At the HSE06 on r2SCAN geometries level, diamond (Fd-3m structure) in which tin substitutes for 3.12% of the carbon atoms (5.5×10²¹ impurities per cubic centimeter) (periodic array of neutral dopants, at the undoped r2SCAN lattice, no spin-orbit coupling) (remark: not checked against measurements) shows a mean energy of the Sn p level in the valence band above the valence band edge of -1.17 eV, a bottom of the Sn p level in the valence band (above the valence band edge) of -1.31 eV, a Sn p level top in the VB, measured from the VBM of -1.07 eV, a filling fraction of the Sn p level lying in the VB of 100 % and a share on Sn of the Sn p level in the valence band of 28 %.